First-principles data

Compound  Symmetry  System  Theory  Result
BiSc  P6_3/mmc  -  phonons alone in r2SCAN, at 300 K  mean free path of electrons at 300 K in r2SCAN 25.8 nm
MgTe9  C2  temperature: 300  Boltzmann equation in r2SCAN+rVV10  mean lattice thermal conductivity at 300 K by the Boltzmann equation in r2SCAN 0.70 W/(m K); lattice thermal conductivity in its worst direction at 300 K by the Boltzmann equation in r2SCAN 0.65 W/(m K); ratio of the best direction's lattice thermal conductivity to the worst's at 300 K by the Boltzmann equation in r2SCAN 1.14; mean width of the phonons, as a share of their frequency, at 300 K by the Boltzmann equation in r2SCAN 2.67 %; share of the lattice thermal conductivity that is tunnelling between modes at 300 K by the Boltzmann equation in r2SCAN 12.10 %
TaFeAs  F-43m  temperature: 300  DFT-r2SCAN  lattice thermal conductivity in its best direction at 300 K by the Boltzmann equation in r2SCAN 28.19 W/(m K); mean lattice thermal conductivity with one isotope of each element at 300 K by the Boltzmann equation in r2SCAN 28.24 W/(m K); share of the heat-carrying phonons' scattering that is by four-phonon collisions at 300 K by the Boltzmann equation in r2SCAN 2.0 %; free path beyond which half of the heat is carried at 300 K by the Boltzmann equation in r2SCAN 89.5 nm; lattice thermal conductivity along a at 300 K by the Boltzmann equation in r2SCAN 28.19 W/(m K); lattice thermal conductivity along b at 300 K by the Boltzmann equation in r2SCAN 28.19 W/(m K)
behierite (TaBO4)  -  temperature: 300, mass of: B, mass: 28.1  Boltzmann equation in r2SCAN, with B's mass set to 28.1  share of the lattice thermal conductivity that is tunnelling between modes at 300 K by the Boltzmann equation in r2SCAN, with one element's mass changed 1.02 %; share of the heat-carrying phonons' scattering that is by four-phonon collisions at 300 K by the Boltzmann equation in r2SCAN, with one element's mass changed 2.0 %; free path beyond which half of the heat is carried at 300 K by the Boltzmann equation in r2SCAN, with one element's mass changed 171.6 nm; lattice thermal conductivity along a at 300 K by the Boltzmann equation in r2SCAN, with one element's mass changed 37.52 W/(m K); lattice thermal conductivity along b at 300 K by the Boltzmann equation in r2SCAN, with one element's mass changed 37.52 W/(m K); lattice thermal conductivity along c at 300 K by the Boltzmann equation in r2SCAN, with one element's mass changed 44.61 W/(m K)
SnSi  F-43m  carriers: both  PBEsol, with the gap widened to HSE06's  electronic permittivity with the gap widened to HSE06's 15.1; static permittivity with the gap widened to HSE06's 15.3
Be3Se2S  Cmc2_1  temperature: 300  DFT-r2SCAN  lattice thermal conductivity along c at 300 K by the Boltzmann equation in r2SCAN 46.44 W/(m K)
BF12SOClC2  P1  (100) surface plane  r2SCAN+D4  surface energy 0.07 J/m2
PtPo7O16  C2  -  DFT-PBEsol  bulk modulus 108 GPa
Os4Te3Se2S3  R3  -  r2SCAN+rVV10  net magnetic moment 0.00 μB/atom
TaNi2La3O9  P2_1/c  -  r2SCAN+U  bulk modulus 157 GPa
Mo2Sc  P6_3/mmc  -  anisotropic Eliashberg theory in r2SCAN  superconducting temperature by anisotropic Eliashberg theory in r2SCAN 6.2 K
TiBaF6  R-3m  gap: G0W0  the Bethe-Salpeter equation (on r2SCAN's bands)  binding energy of the lowest singlet exciton by the Bethe-Salpeter equation 3.124 eV; height of the first bright exciton above the lowest singlet 668 meV; separation of the lowest singlet from the first that isn't dark 460 meV; total oscillator strength of the first bright exciton 0.33 per nm³; best-polarised oscillator strength of the first bright exciton 0.5 per nm³; height of the lowest singlet exciton above the lowest triplet 201.3 meV
Mg6Au3Sn  P4/mmm  -  DFT-PBEsol  density 7.35 g/cm³; energy above competing phases 56 meV/atom; states at Fermi level 0.32 per eV per atom
Lu2GeS5  C2/m  temperature: 300  Boltzmann equation in PET-MAD, on a structure that the potential relaxed and DFT didn't  share of the lattice thermal conductivity that is tunnelling between modes at 300 K by the Boltzmann equation in a learned potential 2.82 %; share of the heat-carrying phonons' scattering that is by four-phonon collisions at 300 K by the Boltzmann equation in a learned potential 10.2 %; free path beyond which half of the heat is carried at 300 K by the Boltzmann equation in a learned potential 74.5 nm; lattice thermal conductivity along a at 300 K by the Boltzmann equation in a learned potential 5.45 W/(m K); lattice thermal conductivity along b at 300 K by the Boltzmann equation in a learned potential 3.22 W/(m K); lattice thermal conductivity along c at 300 K by the Boltzmann equation in a learned potential 5.22 W/(m K)
PtNiSe2Br2  P-3m1  -  r2SCAN+rVV10  formation energy -0.56 eV/atom
Ga6Mg5O14  P-1  -  HSEsol  net magnetic moment 0.00 μB/atom